Simulation summary

We ran HSE06 hybrid DFT on In2AlGaS4 [C2] (remark: doubtful: it includes the strain energy of another functional's geometry) and found that its alloy formation enthalpy from the C2 parent compounds InAlS2 and InGaS2 is 0.241 meV atom⁻¹.
We ran DFT (PBEsol) on SrCaNI [R-3m] and found that its electron band mass is 0.50 m0.
We ran DFT-LDA on ordered Sn0.125Ge0.25Si0.625 [Pmm2] (-1.2% biaxial strain in the (100) plane) and found that its lowest ω_opt(Γ) (< 0 if imaginary) is 65.62 1/cm.
When InGa3VSb5 [R3m] is calculated with WC (remark: doubtful: it includes the strain energy of another functional's geometry), the formation energy from the elements is 0.1 eV atom⁻¹.
When CsLuTe2 [R-3m] is calculated with PET-OMAD-S+D3(BJ) (machine-learned potential), the lowest ω_opt(Γ) (< 0 if imaginary) is 56.82 1/cm.
We ran r2SCANh on FrOsF6 [R-3m] (+2% biaxial strain in the (10-10) plane) and found that its mean atomic volume is 20 Å^3/atom.
When Y3Ru2Ni [P4/mmm] (+2% biaxial strain in the (110) plane) is calculated with HSE06 hybrid DFT, the near-Fermi-level density of states (DOS, window half-width ≈ 0.2 eV) is 0.342 states/eV per atom, the strain energy is 9.079 meV atom⁻¹ and the average in-plane stress (tensile positive) is 3.464 GPa.
When In5N3As2 [R3m] is calculated with DFT (PBEsol), the crystal density is 6.402 g cm⁻³, the average nearest-neighbor distance is 2.281 Å, the a-axis length is 3.779 Å, the c-axis length is 48.20 Å and the mean radius of the first coordination shell around the indium site is 2.311 Å.